Computed values

Crystal & Symmetry & Theory & CBM effective mass [m₀] \\
\hline
triclinic ordered AgAl$_{0.5}$Ga$_{0.5}$S$_{0.5}$Se$_{1.5}$ & P1 & WC & 0.13 \\